DFT results

* AgIn4SbSe8 (No. 160): r2SCAN+rVV10 rms displacement at 298 K (Ag, c) 0.161 Å, rms displacement at 298 K (Ag, perpendicular to c) 0.165 Å, rms displacement at 298 K (In, c) 0.158 Å, rms displacement at 298 K (In, perpendicular to c) 0.136 Å, rms displacement at 298 K (Sb, c) 0.121 Å, rms displacement at 298 K (Sb, perpendicular to c) 0.148 Å
* Sr2ScAlS5 (Cmc21): r2SCAN meta-GGA rms displacement at 298 K (Al, a) 0.086 Å, rms displacement at 298 K (Al, b) 0.097 Å, rms displacement at 298 K (Al, c) 0.098 Å, rms displacement at 298 K (S, a) 0.090 Å, rms displacement at 298 K (S, b) 0.098 Å, rms displacement at 298 K (S, c) 0.099 Å
* Zn2GeSiP4 (No. 82): r2SCAN meta-GGA rms displacement at 298 K (P, c) 0.079 Å, rms displacement at 298 K (P, perpendicular to c) 0.078 Å
* MnSbSe2Br (No. 62): r2SCAN+rVV10 rms displacement at 298 K (Se, a) 0.101 Å, rms displacement at 298 K (Se, b) 0.103 Å, rms displacement at 298 K (Se, c) 0.112 Å, rms displacement at 298 K (Br, a) 0.142 Å, rms displacement at 298 K (Br, b) 0.116 Å, rms displacement at 298 K (Br, c) 0.121 Å
* SrNb2O4 (Pbcm): r2SCAN meta-GGA rms displacement at 298 K (Sr, a) 0.077 Å, rms displacement at 298 K (Sr, b) 0.062 Å, rms displacement at 298 K (Sr, c) 0.083 Å, rms displacement at 298 K (Nb, a) 0.045 Å, rms displacement at 298 K (Nb, b) 0.055 Å, rms displacement at 298 K (Nb, c) 0.047 Å
* Zn2Fe3RhO8 (No. 166): r2SCAN+U rms displacement at 298 K (Zn, c) 0.071 Å, rms displacement at 298 K (Zn, perpendicular to c) 0.076 Å, rms displacement at 298 K (Fe, c) 0.074 Å, rms displacement at 298 K (Fe, perpendicular to c) 0.067 Å, rms displacement at 298 K (Rh, c) 0.054 Å, rms displacement at 298 K (Rh, perpendicular to c) 0.056 Å
* Sc2Te5O13 (No. 2): r2SCAN+rVV10 rms displacement at 298 K (Sc, a) 0.074 Å, rms displacement at 298 K (Sc, b) 0.086 Å, rms displacement at 298 K (Sc, c) 0.084 Å, rms displacement at 298 K (Te, a) 0.080 Å, rms displacement at 298 K (Te, b) 0.077 Å, rms displacement at 298 K (Te, c) 0.079 Å
* PdGaF6 (No. 2): r2SCAN meta-GGA rms displacement at 298 K (F, a) 0.106 Å, rms displacement at 298 K (F, b) 0.102 Å, rms displacement at 298 K (F, c) 0.109 Å